DFT results

1. TiSiO4 in F-43m, no. 216: LDA Voigt–Reuss–Hill shear modulus 25.41 GPa, Hill Young's modulus E_H 71.25 GPa, C11 143.7 GPa, C12 109.7 GPa, C44 33.26 GPa